Calculated properties

Task: estimate the HSE06 hybrid DFT result for Zn5S2SeTe2 (#119).
Answer: atomic volume 24.0 Å³ per atom

Q: What does PET-OMat-S (machine-learned potential) give for SrNiO3 (strontium nickelate) (#166)?
A: The atomic volume is 11.9 Å³ per atom.